Calculated properties

CeMnSe3 (Pnma) was studied in DFT-r2SCAN (remark: the magnetic order is undecided), where its largest local moment equals 4.02 μB, its saturation magnetisation μ_0M_s equals 0.49 T and its spin polarization ratio at the Fermi energy (absolute value) equals 100 %. Within DFT-r2SCAN, Co2PdZn2 (I4/mmm) (remark: the magnetic order is undecided) is found to have a largest local moment of 1.92 μB, a saturation magnetisation μ_0M_s of 0.65 T, a spin polarization ratio at the Fermi energy (absolute value) of 36 % and an energy of the lowest non-ferromagnetic order relative to the ferromagnetic state of 4 meV per magnetic atom. Within DFT-r2SCAN, Mg3Fe9O15N (R3m) is found to have a largest local moment of 3.90 μB, a saturation magnetisation μ_0M_s of 0.98 T and an energy of the lowest non-ferromagnetic order relative to the ferromagnetic state of -256 meV per magnetic atom. MnFe2IrO6 (Ibca) was studied in r2SCAN+U, where its largest local moment equals 3.94 μB, its saturation magnetisation μ_0M_s equals 0.44 T and its energy of the lowest non-ferromagnetic order relative to the ferromagnetic state equals -79 meV per magnetic atom. Within DFT-r2SCAN, Co2Ni3In (P-3m1) (remark: the magnetic order is undecided) is found to have a largest local moment of 2.09 μB, a saturation magnetisation μ_0M_s of 0.77 T, a spin polarization ratio at the Fermi energy (absolute value) of 55 % and an energy of the lowest non-ferromagnetic order relative to the ferromagnetic state of 0.0 meV per magnetic atom. Ni2FeF7 (C2/c) was studied in r2SCAN+U, where its largest local moment equals 4.05 μB, its saturation magnetisation μ_0M_s equals 0.00 T and its energy of the lowest non-ferromagnetic order relative to the ferromagnetic state equals -51 meV per magnetic atom. Within r2SCAN+U, TiW2O6 (P21) is found to have a largest local moment of 1.00 μB and a saturation magnetisation μ_0M_s of 0.23 T. Within DFT-r2SCAN, LaVMn2 (P-3m1) is found to have a largest local moment of 3.46 μB, a saturation magnetisation μ_0M_s of 0.00 T and a spin polarization ratio at the Fermi energy (absolute value) of 0.00 %. Within DFT-r2SCAN, MgRu2O6 (P42/mnm) is found to have a largest local moment of 1.26 μB, a saturation magnetisation μ_0M_s of 0.00 T and an energy of the lowest non-ferromagnetic order relative to the ferromagnetic state of -224 meV per magnetic atom. pseudobrookite Fe2TiO5 was studied in r2SCAN+U, where its largest local moment equals 3.90 μB, its saturation magnetisation μ_0M_s equals 0.00 T and its energy of the lowest non-ferromagnetic order relative to the ferromagnetic state equals -116 meV per magnetic atom. Zr2NbAl (P42/mmc) was studied in DFT-r2SCAN (remark: the magnetic order is undecided), where its largest local moment equals 0.08 μB, its saturation magnetisation μ_0M_s equals 0.07 T, its spin polarization ratio at the Fermi energy (absolute value) equals 16 % and its energy of the lowest non-ferromagnetic order relative to the ferromagnetic state equals 2 meV per magnetic atom. Within r2SCAN+U, BaMnCrO6 (Pc) is found to have a largest local moment of 2.58 μB, a saturation magnetisation μ_0M_s of 0.00 T and an energy of the lowest non-ferromagnetic order relative to the ferromagnetic state of -14 meV per magnetic atom. Within r2SCAN+rVV10, GeV2S5 (P-1) (remark: the magnetic order is undecided) is found to have a largest local moment of 1.05 μB, a saturation magnetisation μ_0M_s of 0.15 T, a spin polarization ratio at the Fermi energy (absolute value) of 20 % and an energy of the lowest non-ferromagnetic order relative to the ferromagnetic state of 0.0 meV per magnetic atom. SrCuZnF7 (P21/c) was studied in DFT-r2SCAN, where its largest local moment equals 1.19 μB, its saturation magnetisation μ_0M_s equals 0.00 T and its energy of the lowest non-ferromagnetic order relative to the ferromagnetic state equals -11 meV per magnetic atom. ScFe2Si2 (Pbcm) was studied in DFT-r2SCAN, where its largest local moment equals 2.20 μB, its saturation magnetisation μ_0M_s equals 0.00 T and its energy of the lowest non-ferromagnetic order relative to the ferromagnetic state equals -94 meV per magnetic atom. CaIr5 (P6/mmm) was studied in DFT-r2SCAN, where its largest local moment equals 0.16 μB, its saturation magnetisation μ_0M_s equals 0.06 T and its spin polarization ratio at the Fermi energy (absolute value) equals 9 %. Within DFT-r2SCAN, CrAgAl2 (P4/mmm) is found to have a largest local moment of 3.27 μB, a saturation magnetisation μ_0M_s of 0.00 T, a spin polarization ratio at the Fermi energy (absolute value) of 0.00 % and an energy of the lowest non-ferromagnetic order relative to the ferromagnetic state of -162 meV per magnetic atom. Mn2RuP3 (Pnma) was studied in DFT-r2SCAN, where its largest local moment equals 2.52 μB, its saturation magnetisation μ_0M_s equals 0.00 T, its spin polarization ratio at the Fermi energy (absolute value) equals 0.00 % and its energy of the lowest non-ferromagnetic order relative to the ferromagnetic state equals -32 meV per magnetic atom. Mn2Pd (Immm) was studied in DFT-r2SCAN, where its largest local moment equals 3.96 μB, its saturation magnetisation μ_0M_s equals 0.00 T, its spin polarization ratio at the Fermi energy (absolute value) equals 0.00 % and its energy of the lowest non-ferromagnetic order relative to the ferromagnetic state equals -283.9 meV per magnetic atom. Mn4Ir2H11 (P1) was studied in DFT-r2SCAN, where its largest local moment equals 3.85 μB, its saturation magnetisation μ_0M_s equals 0.00 T and its energy of the lowest non-ferromagnetic order relative to the ferromagnetic state equals -144 meV per magnetic atom. SrZnNiO3 (Pmmn) was studied in r2SCAN+U, where its largest local moment equals 1.63 μB, its saturation magnetisation μ_0M_s equals 0.00 T and its energy of the lowest non-ferromagnetic order relative to the ferromagnetic state equals -28 meV per magnetic atom. RuV2O7 (C2/m) was studied in r2SCAN+rVV10, where its largest local moment equals 0.39 μB, its saturation magnetisation μ_0M_s equals 0.00 T and its energy of the lowest non-ferromagnetic order relative to the ferromagnetic state equals -44 meV per magnetic atom. Within DFT-r2SCAN, LaMn4C4 (Cm) is found to have a largest local moment of 2.63 μB, a saturation magnetisation μ_0M_s of 0.67 T, a spin polarization ratio at the Fermi energy (absolute value) of 2 % and an energy of the lowest non-ferromagnetic order relative to the ferromagnetic state of -49.5 meV per magnetic atom. Within DFT-r2SCAN, BaIr2O6 (P-31m) is found to have a largest local moment of 0.40 μB, a saturation magnetisation μ_0M_s of 0.00 T and an energy of the lowest non-ferromagnetic order relative to the ferromagnetic state of -13 meV per magnetic atom. YFeNi2Ge2 (P-3m1) was studied in DFT-r2SCAN, where its largest local moment equals 3.04 μB, its saturation magnetisation μ_0M_s equals 0.00 T, its spin polarization ratio at the Fermi energy (absolute value) equals 0.00 % and its energy of the lowest non-ferromagnetic order relative to the ferromagnetic state equals -37.8 meV per magnetic atom. Within DFT-r2SCAN, Ta3Pt4C (P63/m) (remark: the magnetic order is undecided) is found to have a largest local moment of 0.14 μB, a saturation magnetisation μ_0M_s of 0.12 T and a spin polarization ratio at the Fermi energy (absolute value) of 4 %. Within DFT-r2SCAN, NiCoSeS3 (P21) is found to have a largest local moment of 1.26 μB, a saturation magnetisation μ_0M_s of 0.13 T, a spin polarization ratio at the Fermi energy (absolute value) of 100 % and an energy of the lowest non-ferromagnetic order relative to the ferromagnetic state of -28 meV per magnetic atom. Cu2ZrO4 (I41/a) was studied in DFT-HSE06, where its largest local moment equals 0.70 μB and its saturation magnetisation μ_0M_s equals 0.33 T. HfFeZn2 (R3m) was studied in DFT-r2SCAN (remark: the magnetic order is undecided), where its largest local moment equals 2.50 μB, its saturation magnetisation μ_0M_s equals 0.33 T, its spin polarization ratio at the Fermi energy (absolute value) equals 2 % and its energy of the lowest non-ferromagnetic order relative to the ferromagnetic state equals 0.0 meV per magnetic atom. Within r2SCAN+rVV10, Sr2SnC3 (Fmmm) (remark: the magnetic order is undecided) is found to have a largest local moment of 0.06 μB, a saturation magnetisation μ_0M_s of 0.02 T and a spin polarization ratio at the Fermi energy (absolute value) of 2 %. Within DFT-HSE06, La2Tc3O9 (P-3c1) is found to have a largest local moment of 1.64 μB, a saturation magnetisation μ_0M_s of 0.00 T and an energy of the lowest non-ferromagnetic order relative to the ferromagnetic state of -281 meV per magnetic atom. Within r2SCAN+U, MgMoO3 (Cc) is found to have a largest local moment of 1.08 μB, a saturation magnetisation μ_0M_s of 0.00 T and an energy of the lowest non-ferromagnetic order relative to the ferromagnetic state of -3 meV per magnetic atom.